Simulation summary

When the (3 0 1) face of Ga3Ba12O4 in Im-3 is calculated with r2SCAN+rVV10, the surface formation energy is 0.56 J/m^2.
We ran DFT-r2SCAN on the (1 0 0) face of La2O3 (lanthanum oxide) in P4_2/nmc and found that its surface formation energy is 0.81 J/m^2.
We ran DFT-r2SCAN on the (2-1-11) face of Sn9As6OS2 in P31m (remark: perhaps lowered by a distortion) and found that its surface formation energy is 0.23 J/m^2.
We ran DFT-r2SCAN on the (1 3 2) face of Ir2Si2O7 in C2/m and found that its surface formation energy is 1.34 J/m^2.
We ran DFT-r2SCAN on the (40-1) surface of LaNiN3 in C2/m (no spin) and found that its surface formation energy is 0.46 J/m^2.
We ran DFT-r2SCAN on the (1 0 1) face of Ni2Nb3Si in Imma (no spin) and found that its surface formation energy is 2.49 J/m^2.
When the (1 1 0) face of PbBr2 (lead bromide) in Pca2_1 is calculated with r2SCAN+rVV10, the surface formation energy is 0.23 J/m^2.
We ran r2SCAN+rVV10 on the (1 0 1) face of UO2(SO4) (uranyl sulfate) in P2_1/c and found that its surface formation energy is 0.11 J/m^2.